First-principles data

## one helium atom introduced into the amorphous WN structure, mean across simulation cells, at the energetically most favorable site
r2SCAN results
remark: a learned potential made the glass
d$_{min}$(He–host): 2.28 Å
number of nearest neighbours of He: 13